We ran HSE06-D3(BJ)//r²SCAN+rVV10 on the reaction H2(g) + Cl* → H* + HCl(g) (exchange with a surface group; the two bonds swap partners) at a surface Si atom that is rebonded to a step on Cl-covered Si(001)-2×1 with rebonded SB steps (4.73 nm² cell) (remark: not checked against measurements) and found that its activation barrier from the adsorbed state is 2.00 eV, its apparent activation energy (TS relative to the separated reactants) is 1.89 eV and its activation energy of the reverse reaction starting from the adsorbed products is 1.12 eV.
We ran r2SCAN meta-GGA on Y-doped ferroelectric ZrO₂ (Pca21, 6.25% cation substitution, 1.56% of O sites vacant for charge compensation) with dopants filling adjacent (001) cation planes one after another (at zero stress, Zr₃₀Y₂O₆₃ supercell without domain walls, tensor axes: 1 long axis, 3 along P (P = 0 in fluorite)) (remark: not checked against measurements) and found that its piezoelectric tensor component e33 is -0.65 C m⁻², its piezoelectric tensor component e31 is -0.93 C m⁻², its piezoelectric tensor component e32 is -1.73 C m⁻², its piezoelectric tensor component e15 is -0.12 C m⁻² and its piezoelectric tensor component e24 is 0.99 C m⁻².
We ran ωB97M-V//ωB97X-D3(BJ) on gaseous PS2 (name: phosphorus disulfide) and found that its energy of the optimised anion relative to the vertically formed anion is -0.48 eV.
When wurtzite GaN with Mg on 2.08% of the cation sites and O on 2.08% of the anion sites (stress-free, one quasi-random Ga47MgN47O cell, uniform polarization reversal through the layered hexagonal structure) is calculated with r²SCAN+rVV10, the V_TS per cation is 22.21 Å³, the saddle-point c/a ratio is 1.421 and the computed band gap (at the transition state) is 1.90 eV.
When MoCl5 adsorbed on a full inhibitor layer of CF3COOH (bound by CF3COOH → C2OF3* + O* + ½ H2; 3.9 per nm²) on bare Mo(110) (1.54 nm² cell) is calculated with rev-vdW-DF2//r²SCAN+rVV10 (remark: not checked against measurements), the adsorption energy for molecular (undissociated) adsorption, negative if favorable is -0.56 eV.
We ran HSE06 hybrid DFT on wurtzite AlN with In on 8.33% of the cation sites, with the dopants filling whole columns along c (stress-free, Al44In4N48 cell) and found that its low-frequency dielectric constant for E ⊥ c, clamped cell is 8.02 and its ε_∥(0) for E ∥ c at fixed strain is 9.42.
We ran BEEF-vdW on rev-vdW-DF2 geometries on an ordered monolayer of the carboxylic acid C12H24O2 (R-COOH → RCOO* + H*, R = undecyl, H* on a surface anion) on clean (101) facet of anatase-phase TiO₂ (2.58 molecules per square nanometre, with 1 in the computational cell) (remark: not checked against measurements) and found that its monolayer formation energy per molecule from the uncoated substrate and the vapor (negative values favorable) is -1.53 eV.
We ran HSE06 ΔSCF on r²SCAN+rVV10 geometries on an F atom (bonded to C; one of 2 alike) of intact adsorbed CF2 on amorphous Al₂O₃ with a surface OH density of 7.2 nm⁻² (coverage 0.90 × 10¹⁴ cm⁻²) (remark: not checked against measurements; one small patch, and a learned potential made the glass; the surface is metastable, as it has a lower form; at best metastable, as a reacted form is lower; a bond of the surface opens) and found that its F 1s core-level shift with respect to C-bound F in gaseous CF₂ is -4.53 eV.
When KCu₄Sb₂ (space group R3̄m) (r²SCAN geometry) is calculated with HSE06 hybrid DFT, the average Fermi velocity is 10.1 ×10⁵ m/s.
We ran scalar-relativistic r²SCAN on an isolated pair of neutral Se and Tl atoms (lowest electronic state found, relative to the separate atoms) (remark: not checked against measurements; lacks spin-orbit coupling, which matters here) and found that its two-body interaction energy at 1.8 Å separation is 4.029 eV, its two-body interaction energy at 2 Å separation is -0.480 eV and its two-body interaction energy at 2.2 Å separation is -2.238 eV.
We ran r2SCAN meta-GGA on C on the P site (CP) in indium phosphide (charge -1, Td symmetry, local vibrational mode: the only one, 3-fold degenerate) and found that its proportion of the vibrational mode's kinetic energy localised on the carbon of the defect is 0.95.
We ran r²SCAN+rVV10 on pyridine adsorbed on fluorinated β-Ga2O3(010), with 2.9 terminal F and 8.7 bridging F per nm² (undissociated, 0.73 molecules/nm²) (remark: the surface is metastable, as it has a lower form) and found that its adsorbate charge state from Bader charge analysis (net charge, electron gain negative) is 0.24 e and its vacuum energy level shift on adsorption is -1.32 eV.
When Sn(NMe2)4 adsorbed on α-quartz SiO2(0001) with 9.7 geminal silanols per nm² (coverage 0.70 per nm², intact) is calculated with RPBE-D3//r²SCAN+rVV10 (remark: the same calculation in r2SCAN+rVV10 missed its lab check; at best metastable, as a reacted form is lower in r2SCAN+rVV10), the adsorption energy, defined as E(adsorbate/surface) − E(surface) − E(free adsorbate) is -0.88 eV.
When orthorhombic (oIII, Pca2_1) HfO₂ with 4.69% of its oxygen sites left vacant without charge compensation (Hf₃₂O₆₁ cell at its equilibrium lattice parameters) is calculated with r²SCAN+rVV10 (remark: not checked against measurements), the one third of the trace of the static dielectric tensor at fixed strain is 21.4, the tr(ε_∞)/3 is 5.33, the static dielectric constant along the long a axis at fixed strain is 19.5, the ε_22(0), electronic plus ionic, at fixed strain is 23.1 and the static dielectric constant along the polar c axis at fixed strain is 21.6.
We ran LDA on r²SCAN+rVV10 geometries on the 180° polarization domain wall on (112̄0) in wurtzite-structure Al₀.₇₅₀Sc₀.₂₅₀N (armchair IDB, one random alloy configuration, 240 sites) (remark: not checked against measurements) and found that its domain wall formation energy per unit area is 242 mJ/m² and its mean energy barrier for one-step propagation of a planar domain wall is 187 mJ/m².
When the reaction HfCl4 → HfCl3* + Cl* at a full inhibitor layer of CF3COOH (bound by CF3COOH → C2O2F3* + ½ H2; 6.1 per nm²), less one molecule per cell, on clean Cu(111) surface (slab cell with a surface area of 1.48 nm²) is calculated with rev-vdW-DF2//r²SCAN+rVV10 (remark: not checked against measurements; the inhibitors move aside, over an unknown barrier; the top may be a constrained point on the way into the layer), the apparent barrier (transition state vs. separated reactants) is 0.05 eV and the change in transition-state energy due to the inhibitor (inhibited − uninhibited, most favorable site on each) is 0.69 eV.
When the reaction SiI2CH2CHCH2* → SiICH2CHCH2* + I* on Si-terminated PtSi(011) (axes b < a < c) is calculated with optB88-vdW//rev-vdW-DF2 (remark: the same calculation in rev-vdW-DF2 missed its lab check), the transition-state energy relative to the adsorbed reactant is 0.17 eV.
When the etch step (*Ge)2GeBr2 + HBr(g) → (*Ge)GeBr3 + *GeH (HBr breaking the Ge-Ge back bond; once the site has reacted with 1 Br2) on Ge(111) terminated with one Br per outermost Ge atom (A = 1.25 nm² per surface cell) is calculated with r²SCAN+rVV10 (remark: this method missed its lab check on barriers; a barrierless path may exist; a higher saddle may lie on the way; an adsorbed atom starts beneath the surface; includes the strain of a crowded layer; other bonds change too; the saddle covers only a later part of the step; the saddle covers only part of the step), the transition-state energy relative to the final state, E_TS − E_FS is 0.71 eV.
When a free-standing 0.63 nm diameter [110] nanowire of Nb (space group Im-3m) (8 atoms per repeat, 300 K, current along the wire) is calculated with PBEsol + non-self-consistent spin-orbit coupling on rescaled r²SCAN geometries (remark: not checked against measurements; very sensitive to the Fermi level), the ballistic Landauer conductance at μ − E_F = -0.2 eV is 6.19 G₀, the ballistic Landauer conductance at μ − E_F = -0.1 eV is 5.08 G₀, the ballistic Landauer conductance at μ − E_F = +0.1 eV is 4.38 G₀ and the ballistic Landauer conductance at μ − E_F = +0.2 eV is 5.07 G₀.
When the Na-vacancy pair (NaMg–VO) in magnesium oxide (charge-state-specific ground-state geometry) is calculated with r2SCAN meta-GGA (remark: the supercell may bias an open shell's anisotropy; not checked against measurements), the algebraically smallest eigenvalue of P_ij, the elastic dipole tensor, in the 0 charge state (positive if the crystal expands) is 3.8 eV, the middle principal value of the elastic dipole tensor P_ij at q = 0 (positive = expands the crystal) is 7.4 eV and the largest principal value of the elastic dipole tensor in charge state 0 (positive for lattice expansion) is 7.4 eV.
We ran r²SCAN+rVV10 on the ligand transfer F* + In(CH3)3 → CH3* + InF(CH3)2, which hands CH3 to a top Hf atom (originally bonded to 5 F and 3 O) on fluorinated (1̄11) facet of m-HfO₂ carrying 18.3 F per square nanometre (A = 1.31 nm² per surface cell) (remark: the starting site has a lower form; the surface is metastable, as it has a lower form) and found that its Bader charge of the reacting Hf atom in the activated complex is 2.79 e, its Bader charge of the reacting F atom in the activated complex is -0.74 e, its Bader charge of the reacting In atom in the activated complex is 1.37 e and its Bader charge of the reacting C atom in the activated complex is -0.53 e.
When a free-standing 2.26 nm thick (111) film of Pt (space group Fm-3m) (10 atomic layers, 300 K, current along [1-21]) is calculated with DFT (PBEsol) (remark: not checked against measurements), the ballistic conductance divided by width (G_b/W) is 53.3 G₀/nm, the ballistic Landauer conductance per cross-sectional area G/A is 1.83 ×10¹⁵ S/m², the ballistic G/A as a fraction of the bulk value is 0.844 and the electrical conductivity normalized to the bulk value for the same constant relaxation time is 0.697.
When Al–ligand bond scission on Al-terminated Al₃Ta(110) (Al(N(CH₃)₂)Cl₂* → AlCl₂* + N(CH₃)₂*) is calculated with optB88-vdW//rev-vdW-DF2 (remark: this method puts whole depositions too far uphill), the ΔE of reaction with adsorbates at infinite separation is 0.70 eV.
We ran RPBE + Boltzmann transport with electron-phonon scattering on alpha′-Ag3In (space group Pm-3m) (remark: the same calculation in r2SCAN missed its lab check) and found that its resistivity due to electron-phonon scattering at 295 K is 6.88 micro-ohm cm and its electron mean free path at 295 K, ρλ/ρ_ph is 13.8 nm.